Computed values

According to SevenNet-0 (machine-learned potential), Li3CdIr4Rh4Al4 in P-43m has a lowest optical phonon frequency at Γ (imaginary shown as negative) of 74.66 1/cm.

At the PET-MAD-S 1.6 (machine-learned potential) level, Mg3Cd2HgTe6 in Cm shows a lowest optical phonon frequency at Γ (imaginary shown as negative) of 22.40 1/cm.

According to DFT (r2SCAN), ordered In0.5Al0.5As in P3m1 (-3% biaxial strain in the (11-20) plane, other dimensions held) has a lowest optical phonon frequency at Γ (imaginary shown as negative) of 48.63 1/cm.

According to hybrid DFT (HSE06), Ni2TaCd in P4/mmm has a lowest optical phonon frequency at Γ (imaginary shown as negative) of 87.01 1/cm.

At the r2SCAN+D3(BJ) level, C26H18Se2 in P-1 (at 1 GPa) shows a lowest optical phonon frequency at Γ (imaginary shown as negative) of 35.39 1/cm.

According to PET-OMat-S (machine-learned potential), Sc2Al3BN6 in R3 has a lowest optical phonon frequency at Γ (imaginary shown as negative) of 189.7 1/cm.

According to PET-OMat-S+D3(BJ) (machine-learned potential), C16H22O8 in P-1 (at 1 GPa) has a lowest optical phonon frequency at Γ (imaginary shown as negative) of -25.66 1/cm.

At the DFT (r2SCAN) level, SnIn2Cu4Ca in R-3m shows a lowest optical phonon frequency at Γ (imaginary shown as negative) of 32.75 1/cm.

According to GAM, Be2CsI5 in C2 has a lowest optical phonon frequency at Γ (imaginary shown as negative) of 25.92 1/cm.

According to DFT (PBEsol), CuCrTa2 in P4/mmm has a lowest optical phonon frequency at Γ (imaginary shown as negative) of 95.30 1/cm.

According to hybrid DFT (HSE06), SnNiCo2 in P4/mmm has a lowest optical phonon frequency at Γ (imaginary shown as negative) of 127.5 1/cm.

According to r2SCAN+D3(BJ), C14H16Cu2N8S4 in P-1 (at 2 GPa) has a lowest optical phonon frequency at Γ (imaginary shown as negative) of 70.51 1/cm.

According to PET-OMat-S (machine-learned potential), SnPt4Sc5 in P4/mmm has a lowest optical phonon frequency at Γ (imaginary shown as negative) of 32.78 1/cm.

At the SevenNet-l3i5 (machine-learned potential) level, Mn2ScB6 in Immm shows a lowest optical phonon frequency at Γ (imaginary shown as negative) of 106.9 1/cm.

At the rigid-ion Morse (force field) level, Zn2GeO4 in R-3 (-3% uniaxial strain along [0001]) shows a lowest optical phonon frequency at Γ (imaginary shown as negative) of 74.34 1/cm.

At the PET-OMat-S (machine-learned potential) level, Au2Nb5 in I4/mmm shows a lowest optical phonon frequency at Γ (imaginary shown as negative) of 35.54 1/cm.

At the PET-OMat-S (machine-learned potential) level, NiV11 in Immm shows a lowest optical phonon frequency at Γ (imaginary shown as negative) of 142.5 1/cm.

At the PET-OMat-S (machine-learned potential) level, Al4PdCa in Cmcm shows a lowest optical phonon frequency at Γ (imaginary shown as negative) of 88.67 1/cm.

At the DFT (PBEsol) level, Ni2SrP2 in I4/mmm shows a lowest optical phonon frequency at Γ (imaginary shown as negative) of 91.05 1/cm.

At the rev-vdW-DF2 level, PoPBr in P3m1 shows a lowest optical phonon frequency at Γ (imaginary shown as negative) of 49.09 1/cm.

According to DFT (PBEsol), AgCu7 in Fm-3m has a lowest optical phonon frequency at Γ (imaginary shown as negative) of 94.64 1/cm.

At the PET-MAD-S 1.6+D3(BJ) (machine-learned potential) level, β-InSe (+2% uniaxial strain along [0001], other dimensions held) shows a lowest optical phonon frequency at Γ (imaginary shown as negative) of 15.44 1/cm.

At the MACE-MPA-0+D3(BJ) (machine-learned potential) level, Mg4CsSbP2 in P4/mmm shows a lowest optical phonon frequency at Γ (imaginary shown as negative) of 43.54 1/cm.

According to HSE03, Ga6CoLa in P4/mmm has a lowest optical phonon frequency at Γ (imaginary shown as negative) of 70.86 1/cm.